Hf on Y's site next to Zr on Y's site in cubic Y2O3 (space group Ia-3) (charge +1, spin 1/2, on the Y site with 6 O at a mean 2.28 Å and the Y site with 6 O at a mean 2.28 Å, about C1 symmetry, nucleus: Y with 6 O at 2.23 to 2.44 Å, 3.82 Å from the atom with the most spin) was studied in PBEsol on HSE06 geometries, where its Voronoi spin population of the atom equals 0.124 electrons. A Si atom (in ClH2Si; bonded to 2 H and Cl, and to F of the surface) of reacted SiH2Cl2 (split into ClH2Si (on Al and F) and Cl (on Al)) on AlN(0001) with 0.75 F per top-layer Al atom (surface concentration Γ = 1.00 nm⁻²) was studied in r2SCAN+rVV10 (remark: the slab has an unscreened polarization field; other products may be lower), where its d(Si–H) equals 1.46 Å, its d(Si–Cl) equals 2.10 Å, its Si–F bond length to the surface equals 1.66 Å and its vertical offset Δz from the highest non-H atom of the pre-adsorption surface equals 1.3 Å. The N_i-v_Al associate in Al2Lu (space group Fd-3m) was studied in PBEsol + defect scattering theory (remark: not checked against measurements), where its dρ_0/dc (c → 0) equals 44.9 μΩ cm per at.%. Within r2SCAN+rVV10, a 6-atom Sb cluster on TiN(111), with a full layer of F in the places of the next N (lowest form found, unreacted with the surface) (remark: this method missed its lab check; rests on an intact structure that is metastable against reacting with the surface; an idealized termination) is found to have an E_b/n relative to isolated adatoms (positive = attractive) of 2.18 eV and an energy to remove one atom from the cluster as an isolated adatom of 2.66 eV. Within LAK on r2SCAN geometries, InAlP2 in the P-4m2 structure with 3.12% substitution of Al by Mg (3.4×10²⁰ cm⁻³) (chemically ordered alloy, periodic neutral impurities, r2SCAN lattice of the undoped host, spin-orbit coupling neglected) (remark: the same calculation in HSE06 missed its lab check) is found to have a rigid-band m*_opt of the dopant-free host at matched hole concentration of 0.636 m₀ and a rigid-band unscreened plasma energy of the pristine host at equal hole density of 0.859 eV. Within RPBE//rev-vdW-DF2, CH3O adsorbed on the (0001) face of ruthenium with an existing adlayer of 2.5 acac/nm² (1.59 nm² cell, acac: acetylacetonate) (remark: the same calculation in rev-vdW-DF2 missed its lab check on clean surfaces) is found to have an energy of formation from CH4(g), H2O(g) and H2(g) of 1.54 eV. Br substituting for one Si atom in the top layer of the Co/Si-terminated CoSi2(110) surface (Br displaced from the lattice site after relaxation) was studied in rev-vdW-DF2 (remark: this method missed its lab check on pure metals), where its E_sub (Br from HBr(g) − ½H2(g), Si to Si(s)) equals -0.11 eV and its seg. energy (ref. like site at depth 3.8 Å, negative favors this site) equals -3.23 eV. Within DFT (r2SCAN), an O atom (bonded to 1 Ga and 3 Zn at 1.82 to 2.11 Å) in amorphous Ga-Zn oxide (Ga:Zn = 1:1) (defect-free, quenched sample 5) (remark: such values missed their lab check; a learned potential made the glass) is found to have an oxygen-17 quadrupolar coupling C_Q of -2.58 MHz and a quadrupolar asymmetry parameter η_Q of 0.69. Within RPBE//rev-vdW-DF2, adsorbed RhCl(CO)2 on Rh(211) with preadsorbed H at 11.2 atoms/nm² (periodic surface cell of 1.07 square nanometres) (remark: the same calculation in rev-vdW-DF2 missed its lab check on clean surfaces) is found to have a ΔE_ads (negative for stable adsorption) of -1.97 eV. Within ωB97M-V/SMD//B3LYP-D4, the aqueous cleavage of the Si-Si bond of SiH(OSiH3)2-SiH3 (a cluster model of silicon's native oxide) by F⁻ with NH4⁺ (explicit solvation by 3 extra waters, 1 molar etchant in preassociated form, associative channel) (remark: this method missed its lab check) is found to have a ΔE_el(separated reactants → product complex) of -160.9 kJ/mol. An In atom (with a share of the trapped electrons; neighbours O at 2.07, 2.13 and 2.21 Å; nearest metal In at 2.84 Å; 1.78 Å from the defect) at an O vacancy with one H 4.2 Å away (charge -1; as H on metal; the missing O was bonded to 2 In and 1 Zn; the metals nearest to the vacant site are In at 1.6 Å, In at 1.8 Å, Zn at 2.2 Å, Zn at 2.6 Å and In at 3.4 Å) in amorphous InGaZnO4 of low density (5.24 g/cm³) was studied in DFT (r2SCAN) (remark: such values missed their lab check, which had only other elements; a learned potential made the glass; metals trap two of the electrons, and in HSE06 such forms are almost never as stable as charge +1), where its ¹¹⁵In quadrupolar coupling constant C_Q equals 201 MHz and its quadrupolar asymmetry parameter η_Q equals 0.83. An O atom (bonded to 2 In and 1 Ga; 2.75 Å from the defect) at an O vacancy holding one H (charge +1; as H on metal; the missing O was bonded to 2 In and 1 Ga; nearest metals Ga at 1.7 Å, In at 2.1 Å, In at 2.3 Å, Ga at 3.4 Å and Ga at 3.5 Å) in amorphous In-Ga oxide (In:Ga = 1:2) was studied in HSE06 on r2SCAN geometries (remark: such values missed their lab check; a learned potential made the glass), where its oxygen-17 quadrupolar coupling C_Q equals 6.16 MHz. Within PBEsol on HSE06 geometries, the C_Si-Na_i associate in α-quartz SiO2 (defect charge 0, electron spin 1/2, point symmetry ~C1) is found to have a total spin population on the C atoms of 0.63 electrons, a total spin population on the Na atoms of 0.01 electrons, a total spin population on the O atoms of 0.32 electrons and a total spin population on the Si atoms of 0.04 electrons. Within PBEsol on rescaled r2SCAN geometries, B_i in Mo2C (space group Pbcn) (p(B2H6) = p(H2) = 1 bar, assuming no compound formation) (remark: not checked against measurements; beyond the dilute limit, so only a formal value) is found to have a log₁₀ solubility of B (B/host atomic ratio) at 400 °C of 0.5 and a log₁₀ solubility of B (B/host atomic ratio) at 800 °C of 2.1. Within HISS, the F_O-v_In associate in c-In2O3 (6-fold O-coordinated In site, mean distance 2.19 Å, total magnetic moment 1 μB for q = +1 and 0 μB for q = 0) (remark: one charge is never the lowest (negative U); the host also self-traps holes; such barriers missed their lab check, and real ones can be far lower) is found to have a classical activation energy for hole capture at charge 0, from the CC diagram of 0.11 eV and a non-radiative hole-capture barrier by Marcus theory, starting from charge state 0 of 0.09 eV. the loss of one H atom from adsorbed AlH(CH3)Cl to the Al/Ru-terminated RuAl(110) surface, leaving Al(CH3)Cl* and H* was studied in harmonic transition-state theory on r2SCAN+rVV10//rev-vdW-DF2 (remark: the same calculation in rev-vdW-DF2 missed its lab check on barriers; the slab's lower magnetic state isn't used), where its log10 k_fwd (s⁻¹) at 200 °C equals 13.0, its log10 k_fwd (s⁻¹) at 300 °C equals 13.1, its log10 k_fwd (s⁻¹) at 400 °C equals 13.1, its log10 of the reverse rate constant in s⁻¹ at 300 °C, per site at unit coverages equals 12.7 and its reactive sticking coefficient at 300 °C (log10) equals 0.0.